Formula & Space group & Functional & Result \\
\hline
LiMg$_2$ReN$_4$ & #31 & r²SCAN shifted to the HSE06 gap & refractive index at 589 nm (along a) 2.35; refractive index at 589 nm (along b) 2.36; refractive index at 589 nm (along c) 2.36 \\
Bi$_2$MgZrO$_6$ & #146 & r²SCAN shifted to the HSE06 gap+SOC & refractive index at 589 nm (across c) 2.44; refractive index at 589 nm (along c) 2.35 \\
Br2 La1 O2 Pr1 & No. 99 & r²SCAN+rVV10 shifted to the HSE06 gap & refractive index at 589 nm (across c) 2.11; refractive index at 589 nm (along c) 2.07 \\
Rb2TlTaO4 & I-4 & r²SCAN shifted to the HSE06 gap & refractive index at 589 nm (across c) 1.88; refractive index at 589 nm (along c) 1.87 \\